r2SCAN+D3(BJ)-ATM gives CH7P7O4 (space group Pc, #7) (+1% biaxial strain in the (100) plane) a calculated Eg of 1.32 eV.